Calculated properties

NiFe(11-20) slab [R-3m], 7.4 Å thick by DFT-PBEsol => mean NN distance 2.391 Å, extent of the slab's atomic coordinates along the surface normal 6.109 Å, min. internuclear distance 2.373 Å